Computed values

With r²SCAN+rVV10//rev-vdW-DF2, we obtain for the reaction Si3H8* → SiH3SiHSiH3* + H* on Si-terminated NbSi2(10-12) precovered with 9.1 Cl per nm² (1.53 nm² cell) (remark: the same calculation in rev-vdW-DF2 missed its lab check on clean surfaces' barriers; the surface itself rearranges; the layer rearranges into a lower form than its reference; the layer rearranges into a higher form than its reference, and a lower one may exist; the layer has a lower arrangement that the search missed; the barrier may be too high, as the path starts above the reactants' lowest state; the search may have missed a lower arrangement of the layer; may include a further rebuilding of the surface) a reverse activation barrier from the separately adsorbed products of 1.95 eV.
With ωB97M-V//ωB97X-D3(BJ), we obtain for the reactant complex of the gas-phase ligand exchange IrHF5 + BH3 → IrH2F4 + BH2F (quartet) (remark: not checked against measurements; strong spin-orbit coupling is left out) an enthalpy change from the free reactants at 298 K of -127.4 kJ/mol.
With PW6B95-D3(BJ)//ωB97X-D3(BJ), we obtain for the exchange reaction Sn(C<sub>2</sub>H<sub>5</sub>)Cl(g) + Zn(C<sub>2</sub>H<sub>5</sub>)<sub>2</sub>(g) → Sn(C<sub>2</sub>H<sub>5</sub>)<sub>2</sub>(g) + Zn(C<sub>2</sub>H<sub>5</sub>)Cl(g) (remark: not checked against measurements) a 298 K reaction enthalpy of 0.6 kJ/mol.
With HSE06-D3(BJ)//r²SCAN+rVV10, we obtain for the reaction Sn-O-H* + AlMe3 → Sn-O-AlMe2* + CH4 (next cycle's ligand exchange; following O-H* + SnCl4 → O-SnCl3* + HCl and then O-SnCl3* + H2O → O-SnCl2(OH)* + HCl and then O-SnCl2(OH)* + H2O → O-SnCl(OH)2* + HCl and then O-SnCl(OH)2* + H2O → O-Sn(OH)3* + HCl; the grafted Sn is bonded to one O and one OH of the surface) on α-cristobalite SiO<sub>2</sub>(101) at a hydroxyl coverage of 4.9 nm⁻² (one OH per silanol Si) (simulation box cross-sectional area: 1.63 nm2) (remark: the starting surface has a lower form) a calculated electronic gap of the thin slab model with its surface states prior to the reaction step of 6.18 eV, an E<sub>HOMO</sub> − E<sub>vac</sub> of the slab before the reaction step of -8.82 eV, a slab LUMO energy relative to vacuum before the reaction step of -2.64 eV, a calculated thin-slab band gap with surface states for the activated complex of 4.36 eV, a calculated E<sub>LUMO</sub> − E<sub>HOMO</sub> of the thin slab after the step (surface states counted, any volatile product removed) of 3.96 eV and a position of the slab's highest filled level on the vacuum scale following the reaction and release of any volatile product of -6.66 eV.
Calculations on the reaction HfH(cyclo[CCHCHCHCH])* → HfH* + cyclo[CCHCHCHCH]* on Hf/N-terminated HfN(100) with rev-vdW-DF2 (remark: this method puts whole depositions too far uphill) yield a ΔE of reaction with adsorbates at infinite separation of 1.81 eV.
With PBEsol ΔSCF on r²SCAN+rVV10 geometries, we obtain for an Al atom (bonded to 3 C, and to O of the surface) of intact adsorbed AlMe3 on AlN(10-10) fully covered with Al-OH and N-H groups (one OH per top Al, one H per top N) (surface coverage 1.08 nm⁻²) (remark: its lab check passed, but had no case like this; the surface is metastable, as it has a lower form; its calibration, in a metal, may not carry over) a binding energy E<sub>b</sub> of the aluminum 2p3/2 level with respect to the vacuum level of the surface without adsorbates (calibrated to one measured line) of 76.79 eV.
With LDA, we obtain for rutile TiO<sub>2</sub> codoped with 1 Gd_Ti and 1 Ta_Ti per 16 f.u. (lowest-energy configuration found, relaxed at zero stress, space group Cm, ideal rutile axes a ≤ b, single domain, clamped, 0 K) (remark: the same calculation in r2SCAN+rVV10 missed its lab check; the rutile cell can't hold a distortion that may lower it; a very soft mode makes the permittivity uncertain along one axis; functionals disagree on how polar it is; the cell is polar, so this may be a frozen ferroelectric's response; undoped rutile TiO2 comes out much too soft) a mean zero-frequency dielectric permittivity ε(0) of 560, a static k-value in the a direction of 294, a static dielectric constant along b of 294 and an ε<sub>c</sub>(0) of 1100.
Calculations on an Er atom occupying a Te lattice site in alpha-TeO<sub>2</sub> with r²SCAN yield an unpaired electron count excluding 4f shells at charge +2 of 1, an unpaired electron count excluding 4f shells at charge +1 of 0.0 and an unpaired electron count excluding 4f shells at charge -1 of 0.0.
Calculations on the Ti(C<sub>6</sub>H<sub>6</sub>)<sub>2</sub>–TiSi<sub>2</sub>(131) adsorption system (Strukturbericht C54 substrate, Si/Ti termination, Miller indices in the a < b < c setting) with r²SCAN+rVV10//rev-vdW-DF2 (remark: the same calculation in rev-vdW-DF2 missed its lab check on binding energies) yield a ΔG<sub>ads</sub> (harmonic approximation, 200 °C, 10 Pa) of -0.20 eV, a ΔG<sub>ads</sub> (harmonic approximation, 300 °C, 10 Pa) of 0.06 eV and a ΔG<sub>ads</sub> (harmonic approximation, 400 °C, 10 Pa) of 0.31 eV.
Calculations on interstitial Ir in amorphous SiOCN containing 11% H (charge state -1, averaged over the lowest-energy site in each cell) with r²SCAN (remark: the glass is a bond-switching model) yield a Bader charge on the Ir atom of -0.81 e and a net spin moment of 0.0 Bohr magnetons.
Calculations on Hf on Al's site in theta-Al2O3 (C2/m) (on the Al site with 6 O neighbours at a mean 1.93 Å, net spin 0 μB at charge +1 and 1 μB at charge 0) with DD-r²SCAN (remark: such values missed their lab check) yield an emission linewidth at 0 K for hole capture by the 0 charge state of 0.72 eV.
Calculations on H-adsorbed Ag(111) (θ = 1.2 H/nm², initially adsorbate-free surface) (periodic surface cell, 0.86 nm² in area) with RPBE//r²SCAN+rVV10 (remark: r2SCAN+rVV10 missed its lab check on level shifts) yield a work function of 4.29 eV and a modification-induced work function change, ΔΦ of 0.03 eV.
With HSE06+D3(BJ), we obtain for an O vacancy near the interface of amorphous Al<sub>2</sub>O<sub>3</sub> on monolayer MoS<sub>2</sub> (d = 3.7 Å from interface 1 into a-Al<sub>2</sub>O<sub>3</sub>, local coordination 3 × Al) (remark: one site in one model) a net spin polarization N↑ − N↓ in charge state 0 of 0.00 Bohr magnetons and a shortest Al···Al separation across the vacancy, charge state 0 of 2.68 angstrom.
With rev-vdW-DF2, we obtain for solid Cu3(C9H24N3Si2)2(hmds) (C9H24N3Si2 has SMILES CN(C)C(=N[Si](C)(C)C)[N-][Si](C)(C)C) (molecular crystal, space group C2/c, Z = 2 in the primitive cell) (remark: this method missed its lab check on differences between like compounds; melting and decomposition are ignored; this method overstates metal-organics' vapor pressures, on average over tenfold; this functional's sublimation energies depend on the pseudopotentials) a log10(p<sub>vap</sub>/Pa) at 25 °C of -11.1, a log10(p<sub>vap</sub>/Pa) at 200 °C of 0.0, a log10(p<sub>vap</sub>/Pa) at 250 °C of 1.8, a log10(p<sub>vap</sub>/Pa) at 300 °C of 3.3 and a sublimation temperature at 1 Torr vapor pressure of 533 K.
With r²SCAN+rVV10, we obtain for single Sr atom on unsupported 1H-phase MoSe<sub>2</sub> monolayer with a Mo vacancy and three of the Se atoms bonded to it also missing, cut from the upper face (at the minimum-energy position) a vertical displacement from the sheet midplane, upward positive of 1.05 angstrom, a Bader charge on the Sr atom of 1.45 e, a Hirshfeld spin population of Sr, N↑ − N↓ of 0.00 Bohr magnetons, a net spin moment of 0.0 Bohr magnetons, a shortest Sr-Se distance of 3.13 angstrom and a shortest Sr-Mo distance of 3.55 angstrom.
Calculations on an O atom (bonded to 2 In and 1 Ga; 3.62 Å from the defect) at interstitial H (charge +1; as a hydroxyl; nearest metals Ga at 2.3 Å, Zn at 2.4 Å, Zn at 2.4 Å, Ga at 2.7 Å and Zn at 2.7 Å) in amorphous mixed oxide of indium, gallium and zinc in the atomic proportions 1:3:2 with LAK on r²SCAN geometries (remark: such values missed their lab check; a learned potential made the glass) yield an oxygen-17 quadrupolar coupling C_Q of 3.51 MHz.